4H-SiC (P63mc), Pd on Si's site, 4H polytype, charge -2, spin 1, on the hexagonal site of Si, about C3v symmetry, nucleus: C with 4 Si at 1.87 to 1.91 Å, 4.8 Å from the atom with the most spin, mean of 3 alike | r2SCAN on HSE06 geometries (remark: the ground state is unsure; in a test radical the isotropic part was over 25% off the all-electron value) | ¹³C isotropic hyperfine parameter a<sub>iso</sub>: 2.83 MHz | b(¹³C) (where A∥ = a + 2b): 0.61 MHz